Computed values

With TM, we obtain for HfRuCuSi2 (I-4m2) (+2.25% biaxial strain in the (001) plane) a cell volume per atom of 14.6 Å^3/atom.

With MACE-MPA-0 (machine-learned potential), we obtain for ordered Mg<sub>0.6</sub>Zn<sub>0.4</sub>Se (R-3m) a cell volume per atom of 20.2 Å^3/atom.

Calculations on GaInScY (F-43m) with r2SCAN+D3(BJ) yield a cell volume per atom of 22.3 Å^3/atom.

Calculations on ZrHfCN (R3m) with r²SCAN yield a cell volume per atom of 12.3 Å^3/atom.

With r²SCAN, we obtain for CsIn2 (Imma) a cell volume per atom of 36.7 Å^3/atom.

With r2SCAN+D3(BJ), we obtain for Zr2SSeTe2 (No. 156) a cell volume per atom of 27.3 Å^3/atom.

Calculations on CdCaSe<sub>2</sub> (R-3m) with GGA-PBEsol yield a cell volume per atom of 23.9 Å^3/atom.

With GGA-PBEsol, we obtain for Al<sub>2</sub>AsBi (I-42d) a cell volume per atom of 27.0 Å^3/atom.